Relaxed structures from a DFT study of a free-standing (11-20) film of 6 cation layers cut from α (corundum, R-3c) Al2O3; indexed on a 4.8 × 4.8 × 13.0 Å cell, with 1 × (3 O replaced by 2 N) on each face per 36 Å² cell

They can include metastable forms, forms that only their symmetry keeps from distorting, and reference structures, such as a clean host or a free molecule. Many lattices were held, and may come from another functional. Learned potentials proposed many of the starting structures, and made any amorphous part.

A film (24 Al, 4 N and 30 O atoms), relaxed in r2SCAN+rVV10:
58
Lattice="5.1177 0 0 0.7097 6.946 0 0 0 27.3" pbc="T T F"
O 0.778 0.72 7.01
O 4.592 2.882 7.077
Al 4.204 1.099 7.749
Al 1.208 2.496 7.661
N 1.946 4.247 7.686
Al 3.829 4.357 7.731
Al 1.423 6.014 7.764
N 4.698 6.116 8.073
O 2.699 1.735 8.6
O 5.279 1.769 9.217
O 2.307 6.278 9.39
O 3.818 4.111 9.52
Al 4.245 5.919 9.972
Al 1.608 1.031 10.078
Al 3.836 2.418 10.142
Al 2.043 4.534 10.114
O 3.409 0.658 10.785
O 2.034 2.804 10.799
O 0.537 5.202 10.968
O 3.084 5.232 11.561
O 0.844 0.678 11.742
O 4.6 2.787 11.772
Al 4.524 4.514 12.448
Al 4.172 1.012 12.47
Al 1.272 2.442 12.465
Al 1.647 5.922 12.468
O 1.199 4.145 13.177
O 4.974 6.263 13.185
O 2.726 1.734 13.367
O 5.293 1.732 13.933
O 3.755 4.148 14.115
O 2.413 6.266 14.123
Al 1.63 1.024 14.835
Al 3.848 2.453 14.83
Al 1.965 4.49 14.832
Al 4.205 5.898 14.852
O 3.42 0.678 15.529
O 2.058 2.788 15.558
O 5.646 5.179 15.738
O 3.075 5.209 16.332
O 0.867 0.662 16.501
O 4.61 2.808 16.515
Al 4.184 1.048 17.159
Al 1.294 2.435 17.222
Al 1.567 5.878 17.185
Al 4.484 4.493 17.329
O 4.911 6.3 17.78
O 1.304 4.134 17.91
O 2.74 1.697 18.083
O 0.202 1.731 18.7
N 4.03 4.296 19.228
Al 2.187 4.398 19.537
Al 1.692 0.97 19.64
Al 3.814 2.367 19.551
Al 4.899 6.055 19.569
N 1.665 6.165 19.616
O 3.426 0.584 20.223
O 2.123 2.745 20.29

A film (24 Al, 4 N and 30 O atoms), relaxed in r2SCAN+rVV10:
58
Lattice="5.1177 0 0 0.7097 6.946 0 0 0 27.3" pbc="T T F"
O 0.888 0.677 7.016
O 4.603 2.767 7.016
Al 4.224 1.092 7.744
Al 1.266 2.353 7.745
Al 4.679 4.331 7.874
Al 1.521 6.059 7.874
N 1.443 4.188 8.107
N 4.757 6.202 8.107
O 2.745 1.722 8.635
O 0.186 1.722 9.23
O 3.821 4.096 9.431
O 2.378 6.295 9.432
Al 1.993 4.472 10.014
Al 4.205 5.918 10.014
Al 1.639 1.031 10.143
Al 3.851 2.414 10.142
O 3.429 0.657 10.816
O 2.061 2.787 10.816
O 0.541 5.195 10.962
O 3.099 5.195 11.531
O 0.862 0.661 11.763
O 4.627 2.783 11.763
Al 4.534 4.506 12.447
Al 1.665 5.885 12.446
Al 4.197 0.999 12.48
Al 1.292 2.445 12.48
O 1.214 4.141 13.187
O 4.985 6.25 13.187
O 2.745 1.722 13.37
O 0.186 1.722 13.93
O 3.773 4.141 14.113
O 2.426 6.25 14.113
Al 1.639 0.999 14.82
Al 3.851 2.445 14.82
Al 1.976 4.506 14.853
Al 4.224 5.884 14.854
O 3.421 0.661 15.537
O 2.068 2.783 15.537
O 0.541 5.195 15.769
O 3.1 5.195 16.338
O 0.87 0.657 16.484
O 4.62 2.787 16.484
Al 4.198 1.03 17.157
Al 1.293 2.413 17.158
Al 4.553 4.472 17.286
Al 1.647 5.917 17.286
O 1.263 4.095 17.869
O 4.938 6.294 17.869
O 2.746 1.722 18.07
O 0.187 1.722 18.665
N 4.002 4.188 19.193
N 2.199 6.202 19.193
Al 2.121 4.331 19.426
Al 4.08 6.058 19.426
Al 1.666 1.091 19.556
Al 3.826 2.352 19.555
O 3.447 0.677 20.284
O 2.045 2.767 20.284

A film (24 Al, 4 N and 30 O atoms), relaxed in r2SCAN+rVV10:
58
Lattice="5.1177 0 0 0.7097 6.946 0 0 0 27.3" pbc="T T F"
O 0.995 0.907 7.044
O 3.851 2.803 6.976
Al 2.044 2.477 7.487
Al 4.401 1.188 7.85
Al 4.646 4.285 7.844
Al 1.559 6.1 7.817
N 1.399 4.159 7.916
N 4.824 6.238 8.083
O 2.804 1.647 8.824
O 5.273 1.769 9.316
O 3.794 4.112 9.425
O 2.377 6.278 9.404
Al 4.22 5.953 10.015
Al 1.606 1.062 10.148
Al 2.002 4.492 10.07
Al 3.847 2.409 10.225
O 3.406 0.638 10.907
O 2.059 2.818 10.867
O 0.535 5.201 10.966
O 3.092 5.204 11.55
O 0.854 0.67 11.792
O 4.619 2.801 11.822
Al 4.19 0.997 12.53
Al 1.287 2.453 12.519
Al 4.527 4.522 12.482
Al 1.668 5.9 12.483
O 1.213 4.155 13.219
O 4.987 6.248 13.226
O 2.739 1.731 13.417
O 0.182 1.726 13.971
O 2.427 6.259 14.15
O 3.768 4.151 14.152
Al 1.637 1.009 14.86
Al 3.847 2.455 14.859
Al 1.972 4.515 14.89
Al 4.222 5.89 14.896
O 3.42 0.669 15.577
O 2.065 2.794 15.577
O 0.54 5.204 15.809
O 3.098 5.204 16.377
O 0.868 0.666 16.524
O 4.617 2.796 16.523
Al 4.195 1.04 17.197
Al 1.29 2.423 17.197
Al 4.55 4.481 17.326
Al 1.645 5.927 17.326
O 1.26 4.105 17.909
O 4.935 6.303 17.909
O 2.743 1.731 18.11
O 0.184 1.731 18.704
N 3.999 4.197 19.233
N 2.196 6.211 19.233
Al 2.118 4.341 19.466
Al 4.077 6.067 19.466
Al 1.663 1.101 19.595
Al 3.823 2.362 19.595
O 3.444 0.686 20.324
O 2.042 2.776 20.324
